EuLu2O4 (space group #62); the RPA on the spins' coupling (on r2SCAN+U's orbitals) (remark: too small to rank the orders); energy of antiparallel relative to parallel spins in the random phase approximation 0.0 meV per magnetic atom